DFT results

In experiments on Al0.5In0.5N (alloy, wurtzite, P63mc), the optical gap is 2.56 eV (film, sputtered on sapphire, degenerate n-type 10^20-10^21 cm-3, Burstein-Moss shifted). When InAlN2 (Pmn21) (-1.6% uniaxial strain along [010]) is calculated with PBEsol, the calculated minimum direct band gap is 1.113 eV.